First-principles data

Ga dangling bond with two As and one O back-bond near the Al2O3/cation-terminated In0.5Ga0.5As(001) interface, 0.5 Å into the In0.5Ga0.5As from interface 1, the upper cation-terminated (001) face of In0.5Ga0.5As against Al2O3, total charge 0, reaction: Ga• + HF → Ga-F + H | r2SCAN (remark: one path at one site in one model; the released atom ends up bonded, not free; an end point may not be fully relaxed; more than one step, with one saddle converged; the path dips below its start; the reactants have a lower arrangement; only H's modes are counted; not checked against measurements) | change in forward barrier height due to zero-point energy, for hydrogen: -0.210 eV | ZPE correction to E_a,fwd with D in place of H: -0.149 eV | ΔE_ZPE,rev (H): -0.116 eV | change in reverse barrier height due to zero-point energy, D case: -0.082 eV | zero-point energy correction to the reaction energy, with hydrogen: -0.094 eV | difference in zero-point energy between products and reactants, with deuterium: -0.067 eV
V_O near the a-SiO2/1L-MoS2 interface, 8.0 Å into the amorphous SiO2 from interface 1, total charge 0, reaction: Si-Si + a free H atom → Si• + H-Si, or a bridge of H | r2SCAN+rVV10 (remark: one path at one site in one model; may include a change elsewhere in the stack; the start is hardly a minimum; only H's modes are counted; not checked against measurements) | change in forward barrier height due to zero-point energy, for hydrogen: -0.009 eV | ZPE correction to E_a,fwd with D in place of H: -0.007 eV | ΔE_ZPE,rev (H): -0.182 eV | change in reverse barrier height due to zero-point energy, D case: -0.128 eV | zero-point energy correction to the reaction energy, with hydrogen: 0.172 eV | difference in zero-point energy between products and reactants, with deuterium: 0.122 eV
intact Si–O bond near the interface between Si4O5N2 and Si(001), 1.4 Å into the amorphous Si4O5N2 from interface 1, total charge 0, reaction: among the atoms of Si-O + HF, a step that breaks F-H and forms Si-F and O-H | r2SCAN (remark: one path at one site in one model; a more direct path may be much lower; only H's modes are counted; not checked against measurements) | change in forward barrier height due to zero-point energy, for hydrogen: -0.117 eV | ZPE correction to E_a,fwd with D in place of H: -0.083 eV | ΔE_ZPE,rev (H): -0.127 eV | change in reverse barrier height due to zero-point energy, D case: -0.090 eV | zero-point energy correction to the reaction energy, with hydrogen: 0.010 eV | difference in zero-point energy between products and reactants, with deuterium: 0.007 eV
oxygen vacancy near the interface of (0001)-oriented GaN with Al2O3, 4.8 Å into the amorphous Al2O3 from interface 1, the Ga face, (0001), of GaN against Al2O3, total charge +2, reaction: H in the O vacancy + H on a nearby anion → the vacancy + H2 | r2SCAN (remark: one path at one site in one model; only H's modes are counted, with one too many at the saddle; not checked against measurements) | change in forward barrier height due to zero-point energy, for hydrogen: -0.139 eV | ZPE correction to E_a,fwd with D in place of H: -0.098 eV | ΔE_ZPE,rev (H): -0.031 eV | change in reverse barrier height due to zero-point energy, D case: -0.022 eV | zero-point energy correction to the reaction energy, with hydrogen: -0.108 eV | difference in zero-point energy between products and reactants, with deuterium: -0.076 eV
Ta(N(CH3)2)5(NH3)(ads) → Ta(N(CH3)2)5(ads) + NH3(ads) on the N-terminated ε-TaN(10-11) surface | rev-vdW-DF2 | E_ZPE(TS) − E_ZPE(IS): 0.04 eV
vacant O site near the interface of SiO2 on both polar faces of Al0.25Ga0.75N, 5.9 Å into the amorphous SiO2 from interface 1, the metal face, (0001), of Al0.25Ga0.75N against SiO2, total charge 0, reaction: among the atoms of Si-Si + H2, a step that breaks H-H and forms Si-H and Si-H | r2SCAN (remark: one path at one site in one model; a more direct path may be much lower; may include a change elsewhere in the stack; the reactants have a lower arrangement; only H's modes are counted; not checked against measurements) | change in forward barrier height due to zero-point energy, for hydrogen: 0.001 eV | ZPE correction to E_a,fwd with D in place of H: 0.001 eV | ΔE_ZPE,rev (H): -0.104 eV | change in reverse barrier height due to zero-point energy, D case: -0.074 eV | zero-point energy correction to the reaction energy, with hydrogen: 0.106 eV | difference in zero-point energy between products and reactants, with deuterium: 0.075 eV
model 3 of an O vacancy near the interface of SiO2 on polar 4H-SiC faces, 0.6 Å into the amorphous SiO2 from interface 2, the C face, (000-1), of 4H-SiC against SiO2, total charge 0, reaction: Si-C + HF → Si-F + H-C | r2SCAN (remark: one path at one site in one model; may include a change elsewhere in the stack; only H's modes are counted, with one too many at the saddle; not checked against measurements) | change in forward barrier height due to zero-point energy, for hydrogen: -0.132 eV | ZPE correction to E_a,fwd with D in place of H: -0.093 eV | ΔE_ZPE,rev (H): -0.136 eV | change in reverse barrier height due to zero-point energy, D case: -0.096 eV | zero-point energy correction to the reaction energy, with hydrogen: 0.004 eV | difference in zero-point energy between products and reactants, with deuterium: 0.003 eV
In dangling bond (back-bonded to two P and one O) near the Al2O3/In-terminated InP(001) interface, 0.4 Å into the InP from interface 2, the lower cation-terminated (001) face of InP against Al2O3, total charge 0, reaction: In-H + H2O → In-OH + H2 | r2SCAN (remark: one path at one site in one model; an end point may not be fully relaxed; the path dips below its start; only H's modes are counted; not checked against measurements) | change in forward barrier height due to zero-point energy, for hydrogen: -0.104 eV | ZPE correction to E_a,fwd with D in place of H: -0.074 eV | ΔE_ZPE,rev (H): 0.023 eV | change in reverse barrier height due to zero-point energy, D case: 0.017 eV | zero-point energy correction to the reaction energy, with hydrogen: -0.128 eV | difference in zero-point energy between products and reactants, with deuterium: -0.090 eV
Si3≡Si• dangling bond near the Al2O3/Si(001) interface, 0.5 Å into the Si from interface 2, the lower (001) face of Si against Al2O3, total charge 0, reaction: among the atoms of Si-Cl + H2O, a step that breaks Si-Cl, Al-O and O-H and forms Si-O, Al-Cl and O-H | r2SCAN (remark: one path at one site in one model; a more direct path may be much lower; the products have a lower arrangement; only H's modes are counted, with one too many at the saddle; not checked against measurements) | change in forward barrier height due to zero-point energy, for hydrogen: -0.005 eV | ZPE correction to E_a,fwd with D in place of H: -0.004 eV | ΔE_ZPE,rev (H): 0.014 eV | change in reverse barrier height due to zero-point energy, D case: 0.010 eV | zero-point energy correction to the reaction energy, with hydrogen: -0.019 eV | difference in zero-point energy between products and reactants, with deuterium: -0.013 eV
As dangling bond (back-bonded to two Ga and one Al) near the Al2O3/As-terminated GaAs(001) interface, 1.0 Å into the GaAs from interface 2, the lower As-terminated (001) face of GaAs against Al2O3, total charge 0, reaction: As-H → bare As + H on a nearby anion | r2SCAN (remark: one path at one site in one model; only H's modes are counted; not checked against measurements) | change in forward barrier height due to zero-point energy, for hydrogen: -0.058 eV | ZPE correction to E_a,fwd with D in place of H: -0.041 eV | ΔE_ZPE,rev (H): -0.162 eV | change in reverse barrier height due to zero-point energy, D case: -0.115 eV | zero-point energy correction to the reaction energy, with hydrogen: 0.105 eV | difference in zero-point energy between products and reactants, with deuterium: 0.074 eV
a Ge dangling bond (backed by three Ge) near the interface of GeO2 on Ge(001), 1.5 Å into the Ge from interface 2, total charge -1, reaction: Ge-H → bare Ge + H in a nearby bond | r2SCAN (remark: one path at one site in one model; the bonds that change differ from those named; the products have a lower arrangement; only H's modes are counted; not checked against measurements) | change in forward barrier height due to zero-point energy, for hydrogen: -0.112 eV | ZPE correction to E_a,fwd with D in place of H: -0.079 eV | ΔE_ZPE,rev (H): -0.103 eV | change in reverse barrier height due to zero-point energy, D case: -0.073 eV | zero-point energy correction to the reaction energy, with hydrogen: -0.009 eV | difference in zero-point energy between products and reactants, with deuterium: -0.006 eV
Ge3≡Ge• dangling bond near the SiO2/Ge(001) interface, 0.7 Å into the Ge from interface 1, total charge 0, reaction: Ge• + HCl → Ge-Cl + H | r2SCAN (remark: one path at one site in one model; the released atom ends up bonded, not free; an end point may not be fully relaxed; the reactants have a lower arrangement; only H's modes are counted; not checked against measurements) | change in forward barrier height due to zero-point energy, for hydrogen: -0.107 eV | ZPE correction to E_a,fwd with D in place of H: -0.076 eV | ΔE_ZPE,rev (H): -0.084 eV | change in reverse barrier height due to zero-point energy, D case: -0.060 eV | zero-point energy correction to the reaction energy, with hydrogen: -0.023 eV | difference in zero-point energy between products and reactants, with deuterium: -0.016 eV